DFT results

At the hybrid DFT (HSE06) level, the (100) surface of La4Pd2Ag5 (P2/m) (22.1 Å film) shows an electronic density of states near the Fermi level (within about 0.2 eV) of 0.586 states/eV per atom. According to r2SCAN+rVV10, platinum substituting for palladium (Pt_Pd) in CoPdZn₆ (P4/mmm) (1/4 substitution) has an electronic density of states near the Fermi level (within about 0.4 eV) of 0.340 states/eV per atom, a spin polarization around the Fermi energy of -20.50 %, a total spin magnetic moment of the cell of 5.786 Bohr magnetons and a largest on-site spin moment of 1.502 Bohr magnetons. According to r2SCAN+SOC, the (101) surface plane of CuSn₄ (P4/nbm) (t_film = 6.4 Å) has an electronic density of states near the Fermi level (within about 0.2 eV) of 0.420 states/eV per atom. According to OFR2, neutral interstitial copper (Cuᵢ) in CdHg₂S₃ (C2) (vs. pure elements, 24 atoms/cell) (remark: doubtful: it includes the strain energy of another functional's geometry) has a defect formation energy of 1.2 eV. According to rVV10, a sheet of NdBr3 (Cmcm) (2 layers) (remark: doubtful) has an energy of cleavage of 0.3 J m-2. According to r2SCAN-L, B₄Ir₄RhY₂ (Fmmm) (remark: doubtful: the average over energy may be far from the value at the Fermi level itself, and can even change the other way) has an electronic density of states near the Fermi level (within about 0.4 eV) of 0.271 states/eV per atom. According to DFT (r2SCAN), a two-dimensional (2D) nanosheet of CaI₆Th (C2/m) (3 monolayers) has an ionization energy of 6.7 eV. According to DFT (LDA), a neutral vacant cobalt site (Va_Co) (next to 8 Co, 1 Nb, 1 Ta and 2 Ti) in Co₉NbTaTi (Amm2) (vs. pure elements, 24 atoms/cell) (remark: doubtful: it includes the strain energy of another functional's geometry) has a defect formation energy of 2.4 eV.